Simulation summary

Q: What does WC give for PtSrH₂ in R-3m, #166?
A: The hole mass (harmonic mean over directions) is 0.434 m_e.

Q: What does HISS give for Pd₇V in I4/mmm, #139 (+2% axial strain along [110] at fixed cross-section)?
A: The density of states within about 0.2 eV of the Fermi level is 0.397 states/eV per atom, the energy relative to the unstrained cell is 5.137 meV/atom and the uniaxial stress, positive in tension is 5.274 GPa.